Computed values

DFT (PBEsol) predicts that RuNi2AgAl4 (P4/mmm) has a lowest optical phonon at the zone centre (negative if imaginary) of 101.1 cm⁻¹, a resistivity from phonons at 300 K (in the basal plane) of 15.27 μΩ cm, a resistivity from phonons at 300 K (along c) of 17.81 μΩ cm, an electron-phonon coupling constant λ of 0.406 and an electrons' mean free path at 300 K of 9.176 nm.

DFT (r2SCAN) predicts that GaAlS3 (#9) has a lowest optical phonon at the zone centre (negative if imaginary) of 83.29 cm⁻¹, a mean electronic relative permittivity of 4.947 and a long-wavelength refractive index (mean over directions) of 2.224.